Computed values

Ag2Al2Sr (I4/mmm, #139) by HSE (remark: doubtful: it includes the strain energy of another functional's geometry) -> formation energy -0.22 eV per atom
Hg2Se3Te2Zn3 (R3m, #160) by r2SCAN+rVV10 (remark: doubtful: it includes the strain energy of another functional's geometry) -> formation energy -0.44 eV per atom